CsRb$_2$KH$_4$ (space group No. 123)
functional: MS1
mean electron effective mass: 0.55 m_e

Sn$_5$C (space group No. 156)
functional: HSE06
remark: without LO-TO splitting
highest zone-center phonon frequency: 539 cm-1

CaLaTeSe (space group No. 160)
functional: r2SCAN
formation energy: -2.03 eV/atom

ZnHg$_3$SeTe$_3$ (space group No. 160)
functional: PBEsol
remark: doubtful: the gap is so narrow that the bands may be crossed or inverted
calculated smallest direct gap: 0.019 eV

Fe$_2$Ni$_2$Al (space group No. 166)
functional: r2SCAN
remark: without LO-TO splitting
highest zone-center phonon frequency: 346 cm-1

Tl2SnPbSe3 (space group Cm), on the lattice of Tl2SnPbS3
functional: r2SCAN
remark: without LO-TO splitting
highest zone-center phonon frequency: 177 cm-1

NaScO$_2$ (space group No. 160)
functional: HSE06+BSE
binding energy of the lowest direct exciton: 1.126 eV
energy of the lowest bright exciton: 5.363 eV
refractive index at 589 nm with excitons: 2.023

Rb2AgInBr4 (space group P2/m)
functional: PBEsol
volume: 33.7 Å³/atom

LiMgHgAs (space group No. 216)
functional: PET-OMat-S (machine-learned potential)
formation energy: -0.40 eV/atom

BaRhCoP$_2$ (space group No. 119)
functional: PBEsol
remark: without LO-TO splitting
highest zone-center phonon frequency: 385 cm-1

InGaAlP3 (space group P3m1), +1.5% biaxial strain in the (0001) plane
functional: r2SCAN
lowest optical phonon at the zone centre (negative if imaginary): 60.87 cm⁻¹
mean lattice thermal conductivity at 300 K: 33.49 W/(m K)
lattice thermal conductivity across the c axis at 300 K: 38.52 W/(m K)
lattice thermal conductivity along the c axis at 300 K: 23.44 W/(m K)
mean lattice thermal conductivity at 300 K with a single isotope of each element: 34.01 W/(m K)

Cs$_2$AgAuTe$_2$ (space group No. 187), +0.5% [0001] uniaxial strain
functional: PBEsol
volume: 35.9 Å³/atom